According to DD-PBE0 on HSE06 geometries, Be on Al's site next to S on N's site in wurtzite AlN (P63mc) (charge +1, spin 1/2, about Cs symmetry, nucleus: Be with 2 N at 1.63 Å and 1 S at 2.04 Å, part of the defect, 2.5 Å from the atom with the most spin) has an isotropic ⁹Be hyperfine coupling a of 1.71 MHz, an axial ⁹Be hyperfine coupling b (A∥ = a + 2b) of -0.66 MHz, a quadrupole coupling eQVzz/h of ⁹Be of -2.15 MHz and a net spin on the atom (in its Voronoi cell) of 0.011 electrons.
At the HSE06 level, Be<sub>Si</sub> in 3C-silicon carbide (3C polytype, charge -1, spin 1/2, about C3v symmetry, nucleus: Be with 3 C at 1.82 to 1.83 Å, part of the defect, 2.3 Å from the atom with the most spin) shows an isotropic ⁹Be hyperfine coupling a of 2.68 MHz, an axial ⁹Be hyperfine coupling b (A∥ = a + 2b) of -1.42 MHz, a quadrupole coupling eQVzz/h of ⁹Be of 1.74 MHz, a field-gradient asymmetry η of 0.00, a net spin on the atom (in its Voronoi cell) of 0.053 electrons and a net s spin on the atom (in its PAW sphere) of -0.002 electrons.
According to HSE06, Be<sub>Zr</sub> in monoclinic zirconia (charge -1, spin 1/2, about C1 symmetry, nucleus: Be with 3 O at 1.53 to 1.57 Å and 1 Zr at 2.61 Å, part of the defect, 3.27 Å from the atom with the most spin) (remark: this charge is never the stable one) has an isotropic ⁹Be hyperfine coupling a of 0.12 MHz, an axial ⁹Be hyperfine coupling b (A∥ = a + 2b) of -0.25 MHz, a quadrupole coupling eQVzz/h of ⁹Be of 2.04 MHz, a field-gradient asymmetry η of 0.25 and a net spin on the atom (in its Voronoi cell) of 0.000 electrons.
According to DD-PBE0 on HSE06 geometries, Be on Ga's site next to In on Ga's site in β-Ga2O3 (C2/m) (charge +1, spin 1, on the Ga site with 4 O at a mean 1.84 Å and the Ga site with 6 O at a mean 2.00 Å, about C1 symmetry, nucleus: Be with 4 O at 1.60 to 1.76 Å, part of the defect, 1.76 Å from the atom with the most spin) has an isotropic ⁹Be hyperfine coupling a of 3.07 MHz, an axial ⁹Be hyperfine coupling b (A∥ = a + 2b) of 0.64 MHz, a quadrupole coupling eQVzz/h of ⁹Be of -0.93 MHz and a net spin on the atom (in its Voronoi cell) of -0.013 electrons.
According to HSE06, Be on B's site next to a vacancy of N in BN (F-43m) (charge +1, spin 1/2, about C3v symmetry, nucleus: Be with 3 N at 1.60 Å, part of the defect, 2.85 Å from the atom with the most spin) has an isotropic ⁹Be hyperfine coupling a of -2.10 MHz, an axial ⁹Be hyperfine coupling b (A∥ = a + 2b) of -1.61 MHz, a quadrupole coupling eQVzz/h of ⁹Be of 2.30 MHz, a field-gradient asymmetry η of 0.00, a net spin on the atom (in its Voronoi cell) of 0.119 electrons and a net s spin on the atom (in its PAW sphere) of 0.002 electrons.
According to PBEsol on HSE06 geometries, Be<sub>C</sub> in diamond (carbon) (charge 0, spin 1, about Cs symmetry, nucleus: Be with 4 C at 1.61 to 1.74 Å, part of the defect, 1.74 Å from the atom with the most spin) has an isotropic ⁹Be hyperfine coupling a of 0.45 MHz, an axial ⁹Be hyperfine coupling b (A∥ = a + 2b) of 1.44 MHz, a quadrupole coupling eQVzz/h of ⁹Be of -1.48 MHz and a net spin on the atom (in its Voronoi cell) of 0.199 electrons.